GGA-PBEsol gives the band of the antisymmetric C-H stretch of CH3 bonded to Si (6 modes per cell) at the reacting site after the step O-H* + SiMe3(NMe2) → O-SiMe3* + HNMe2 on α-quartz SiO2(10-10) with 7.6 vicinal silanols per nm² (1.3 nm² cell) (remark: not checked against measurements; the product may have lower forms) an absolute IR intensity A per cell (E-field perpendicular to the surface) of 3.9 km/mol.